First-principles data

With r²SCAN+rVV10, we obtain for the reaction Y-O + H2O → Y-OH + H-O of one molecule with one Y-O bond in Y₂Si₂O₇ in non-crystalline form (at one 2.37 Å bond picked as typical, with the attacked Y bonded to 7 O, and the leaving O to 1 Si and 2 Y at angles of 87° and 129° to the bond, before the molecule comes) (remark: a learned potential made the glass) an attacked-Y Bader charge of 2.28 e and a q_Bader(leaving O) of -1.56 e.